First-principles data

non-crystalline AlF3, top Al atom (originally bonded to 5 F) carrying 1 TMEDA (TMEDA = tetramethylethylenediamine), 1.39 nm² surface cell | r2SCAN+rVV10 (remark: a state may be metastable; one site of one small amorphous model) | q_Bader(Al): 2.61 e | Q_Bader(ligands, total): 0.13 e | Δz(Al), outward positive: 0.37 angstrom | minimum Al-surface bond length: 1.83 angstrom | no. of Al-surface bonds left: 3
surface-fluorinated α-Al2O3(0001), 15.3 F nm⁻², top Al atom (originally bonded to 3 O and 3 F) carrying 3 CH3COO (the surface has 3 F fewer), 1.37 nm² surface cell | r2SCAN+rVV10 | q_Bader(Al): 2.62 e | Q_Bader(ligands, total): -2.55 e | Δz(Al), outward positive: 1.86 angstrom | minimum Al-surface bond length: 1.74 angstrom | no. of Al-surface bonds left: 2
cubic yttria [Ia-3], substitutional Al on the Y site (Al_Y), at the 8a Wyckoff position with 6 O nearest neighbours, average distance 2.28 Å | r2SCAN (remark: this charge state isn't settled; may be far off, from a poor partition) | Bader charge on Al for defect charge state q = +3: 2.56 e